Calculations on cubic Cu (Fm-3m) (in shear on (110) along [001], other stresses relaxed) with r2SCAN (remark: past the first instability in r2SCAN) yield a deformation energy (17.5% strain in shear) of 91.7 meV atom⁻¹.

Calculations on cubic Mo₃Al (Pm-3n) (Cr3Si-type structure, in shear on (011) along [100], other stresses relaxed) with r2SCAN yield a deformation energy (1.4% strain in shear) of 1.0 meV atom⁻¹, a deformation energy (3.5% strain in shear) of 6.4 meV atom⁻¹, a deformation energy (7% strain in shear) of 25.6 meV atom⁻¹, a deformation energy (10.5% strain in shear) of 57.1 meV atom⁻¹, a deformation energy (14% strain in shear) of 100.2 meV atom⁻¹ and a deformation energy (17.5% strain in shear) of 154.0 meV atom⁻¹.

With r2SCAN, we obtain for hexagonal InP (P6₃mc) (wurtzite structure, in shear on (0001) along [2-1-10], other stresses relaxed) a deformation energy (1.4% strain in shear) of 0.4 meV atom⁻¹, a deformation energy (3.5% strain in shear) of 2.8 meV atom⁻¹, a deformation energy (7% strain in shear) of 11.0 meV atom⁻¹, a deformation energy (10.5% strain in shear) of 24.5 meV atom⁻¹, a deformation energy (14% strain in shear) of 43.0 meV atom⁻¹ and a deformation energy (17.5% strain in shear) of 65.9 meV atom⁻¹.

With r2SCAN, we obtain for cubic TiN (Fm-3m) (in shear on (111) along [1-10], other stresses relaxed) (remark: past the first instability in r2SCAN) a deformation energy (21% strain in shear) of 243.0 meV atom⁻¹, a deformation energy (24.5% strain in shear) of 311.2 meV atom⁻¹ and a deformation energy (28% strain in shear) of 378.5 meV atom⁻¹.